Computed values

According to r²SCAN+rVV10, the ligand transfer F* + HBr → Br* + HF, which hands Br to a top Si atom (originally bonded to 3 O and 1 F) on α-cristobalite SiO2(101) with 4.9 F atoms per nm² (surface unit cell of 1.63 nm²) (remark: this method missed its lab check on barriers) has an Ea from the adsorbed state of 1.81 eV, a relative energy of the transition state, with the separated reactants as zero of 1.58 eV, a reverse barrier from the adsorbed products of 1.19 eV and a highest overall barrier between any state and a later state, with the desorption step counted of 1.81 eV.